Computed values

Compound; Space group; Theory; Largest spin magnetic moment in an atom-centered sphere [μB]
Cr3 Pd2; C2/m; DFT-r2SCAN; 3.14